First-principles data

HSE06 gives W on Cd's site in Mg3CdTe4 (space group P-43m) (an ordered alloy) a distance from the W atom to its nearest neighbour, Te (charge +2) of 2.65 Å, a displacement of the W atom from the lattice site (charge +2) of 0.01 Å, a distance from the W atom to its nearest neighbour, Te (charge 0) of 2.76 Å and a displacement of the W atom from the lattice site (charge 0) of 0.03 Å.